Simulation summary

ordered Ge0.5Sn0.5SSe, sheet, uniaxial strain of +1.2% parallel to the shortest primitive vector | HSEsol | electron affinity 5.51 eV
InSb3Te6, sheet | WC (remark: doubtful) | electron affinity 4.67 eV
PtSe2 (platinum diselenide), sheet, uniaxial strain of +2% in the sheet plane, transverse to the shortest primitive vector | DFT-LDA | electron affinity 4.64 eV
GaS (gallium(II) sulfide), sheet, -1.2% in-plane biaxial strain | GGA-PBE | electron affinity 3.74 eV